Computed values

BaGaGeSb$_3$ [P2$_1$/m, no. 11] | PET-OMat-S (machine-learned potential) | compression modulus: 28 GPa
Al$_6$Au$_3$Co [P3m1, no. 156] | PBEsol | N(E) within ~0.2 eV of E$_F$: 0.208 states/eV per atom | shear modulus (VRH average): 55.16 GPa | Hill-averaged Young's modulus: 144.7 GPa | single-crystal elastic constant C11: 199.1 GPa | single-crystal elastic constant C12: 106.4 GPa | single-crystal elastic constant C13: 75.00 GPa
HfTi3C2N2 [P4/mmm], Ru substituting for Ti (next to 4 C and 2 N), 1 in 12 | SevenNet-l3i5 (machine-learned potential) | ΔE$_{sub}$: 4.00 eV
AuCuIn$_4$(101) surface [P4/mmm, no. 123], 11.1 Å film | PBEsol | calculated band gap E$_g$: 0.00 eV